Simulation summary

optB88-vdW predicts that LaCuAlGa2 (Fmm2) has a mean density of states in a window of roughly ±0.4 eV centred on E_F of 0.337 states/eV per atom.
vdW-DF-C09 predicts that Sr3YAl8 (P3m1) (on the lattice of Ca3YAl8) has a mean density of states in a window of roughly ±0.4 eV centred on E_F of 0.533 states/eV per atom.
rVV10 predicts that Ta₂CSe₂ (C2/m, no. 12) has a mean density of states in a window of roughly ±0.4 eV centred on E_F of 0.228 states/eV per atom and a highest zone-center phonon frequency of the computed cell of 593.4 1/cm.
DFT-r2SCAN predicts that YRuCoB₂ (I4̄m2, no. 119) has a mean density of states in a window of roughly ±0.4 eV centred on E_F of 0.370 states/eV per atom and a highest zone-center phonon frequency of the computed cell of 726.2 1/cm.